Computed values

Q: What does WC give for substitutional vanadium on the Cu site in wurtzite-stannite Cu2ZnGeS4 (Pmn2_1) (1 of 8 replaced) (remark: doubtful: the moment doesn't fit the electron count, so bands are partly filled on this k-mesh)?
A: The total magnetization of the cell is 3.828 μB and the highest spin magnetic moment among all atomic sites is 2.350 μB.

Q: What does PBEsol+D3(BJ) give for substitutional Se on the Br site in Cs4Cl3Br (Pm-3m) (1 of 4 replaced)?
A: The total magnetization of the cell is 1 μB and the highest spin magnetic moment among all atomic sites is 0.753 μB.

Task: estimate the DFT (PBEsol) result for substitutional Mg on the Cr site in ScIn2CrO6 (R3) (1 of 4 replaced).
Answer: total magnetization of the cell 8 μB and highest spin magnetic moment among all atomic sites 2.247 μB

Q: What does DFT (PBEsol) give for substitutional Sb on the Si site in Sr3Fe3Si2NbO14 (P321) (1 of 6 replaced) (remark: not the ground state)?
A: The total magnetization of the cell is 44 μB and the highest spin magnetic moment among all atomic sites is 3.689 μB.